Simulation summary

Bi4Pb7Se2Te11 (C2/m) / r2SCAN+rVV10 / lattice thermal conductivity in its best direction at 300 K by the Boltzmann equation in r2SCAN 0.67 W/(m K)
B4IrW (P-6m2) / r²SCAN / shear modulus 193 GPa / Young's modulus 482 GPa
BiNb12Sn3 (Fm-3) / r²SCAN / volume 18.8 Å³ per atom
AlCl2H (Immm), wavelength: 193, thickness: 2000, diameter: 80, bias: 5, gap: HSE06, bands: semilocal / AMSET (on r2SCAN's bands) / mobility of electrons in the photodiode 9.0 cm²/(V s) / mobility of holes in the photodiode 9.6 cm²/(V s)
B2Nb2Rh (P4/mnc) / r²SCAN / formation energy -0.70 eV per atom
CaN2Sn (R-3m), temperature: 300 / r²SCAN / lattice thermal conductivity in its best direction at 300 K by the Boltzmann equation in r2SCAN 18.38 W/(m K) / mean lattice thermal conductivity with one isotope of each element at 300 K by the Boltzmann equation in r2SCAN 17.16 W/(m K) / share of the heat-carrying phonons' scattering that is by four-phonon collisions at 300 K by the Boltzmann equation in r2SCAN 3.8 % / free path beyond which half of the heat is carried at 300 K by the Boltzmann equation in r2SCAN 37.0 nm / lattice thermal conductivity along a at 300 K by the Boltzmann equation in r2SCAN 18.38 W/(m K) / lattice thermal conductivity along b at 300 K by the Boltzmann equation in r2SCAN 18.38 W/(m K)
V5Ga2C3 (R-3m) / r²SCAN / shear modulus 143 GPa / Young's modulus 348 GPa
BaO12Sr3Ti4 (I4mm) / r²SCAN / volume 12.2 Å³ per atom
(111)-oriented GeI2Sr2 surface (C2/m) / r²SCAN / surface energy 0.27 J/m²
AsMgSbSn (I212121), wavelength: 850, thickness: 1000, diameter: 20, bias: 1, gap: HSE06, bands: hse06 / a photodiode's simulation (drift-diffusion, with HSE06's gap and carriers and r2SCAN's spectrum) / photodiode bandwidth 36.71 GHz / quantum efficiency at 850 nm 98 % / bandwidth-efficiency product 36.10 GHz / saturation current density 2825.5 A/cm²
Ba2O6TiZr (Fm-3m) / B3LYP / calculated least direct gap 4.14 eV / density 6.05 g/cm³ / energy above competing phases 13 meV/atom
FISn (P21) / Meep, on r2SCAN with the gap of HSE06 / wire-grid extinction ratio at 248 nm 45.9 dB / wire-grid transmittance at 248 nm 39 %
CuGd3O6 (P-1) / r2SCAN+U / calculated least direct gap 1.26 eV
Bi2MoO6 (Aea2), (110) surface / r²SCAN / surface energy 0.57 J/m²
F6FeZn2 (C2/m), temperature: 300 / r2SCAN+U / share of the heat-carrying phonons' scattering that is by four-phonon collisions at 300 K by the Boltzmann equation in r2SCAN+U 12.5 % / free path beyond which half of the heat is carried at 300 K by the Boltzmann equation in r2SCAN+U 13.8 nm
LuAgMgTe3 (P63mc), temperature: 600, bands: hse06, carriers: electrons, doping: 19 / r2SCAN's bands fitted to HSE06's (with spin-orbit coupling) / band gap of the bands used, in HSE06 with spin-orbit coupling 1.72 eV
Rb2ZrAs2 (Ibam) / r²SCAN / static dielectric constant 12.5
NF3·3HF (R-3) / the Bethe-Salpeter equation for an X-ray absorption spectrum (on r2SCAN's bands) / cross-section at the first peak of the N K edge by the Bethe-Salpeter equation 25.07 Mb
KCd2GaTe4 (I-42m) / HSE06+D3 / calculated band gap 0.70 eV
In3S4 (Fd-3m) / r²SCAN / width of the clear window above the lowest plasmon 1.24 eV / width of the hyperbolic range of photon energy 0.00 eV / chroma C* 13 / lightness L* 46 / redness a* -6 / yellowness b* -12
Mg4ZrN4 (Cmcm) / HSE / magnetic moment 0.00 μB per atom
β-Cd3O6Te / HSE / calculated band gap 2.47 eV
Br6CdCs2Hg (Fm-3m) / r²SCAN / magnetic moment 0.00 μB per atom
Be2GeS4 (P-42m) / r²SCAN / electronic permittivity by r2SCAN 5.75
(112)-oriented La2Sr3Te10 surface (I4/mmm) / r2SCAN+rVV10 / work function 4.46 eV
KPPtSi2 (I4mm) / GGA-PBEsol / volume 17.9 Å³ per atom
F3N (P213) / BSE on r2SCAN / linear dichroism of the F K edge 0.00 Mb / depth of the F K edge's first peak under the conduction band by the Bethe-Salpeter equation 8.5 eV
(001)-oriented Cl2Hg surface (Pnnm) / r²SCAN / surface energy 0.08 J/m²
N4YZr5 (C2/m) / r²SCAN / bulk modulus 178 GPa
Ag2CuSbS4 (I-42m), temperature: 300 / HSE / lattice thermal conductivity in its best direction at 300 K by the Boltzmann equation in HSE06 1.12 W/(m K) / mean lattice thermal conductivity with one isotope of each element at 300 K by the Boltzmann equation in HSE06 1.07 W/(m K) / share of the heat-carrying phonons' scattering that is by four-phonon collisions at 300 K by the Boltzmann equation in HSE06 32.0 % / free path beyond which half of the heat is carried at 300 K by the Boltzmann equation in HSE06 24.4 nm / lattice thermal conductivity along a at 300 K by the Boltzmann equation in HSE06 1.12 W/(m K) / lattice thermal conductivity along b at 300 K by the Boltzmann equation in HSE06 1.12 W/(m K)
Cu2La2O5 (Pbam) / r²SCAN / density 7.21 g/cm³ / energy above competing phases 13 meV/atom / cohesive energy 5.71 eV/atom
B2CaO6Zr (R-3) / r2SCAN, Reuss's bound at 300 K / Reuss bulk modulus at 300 K by r2SCAN 111.0 GPa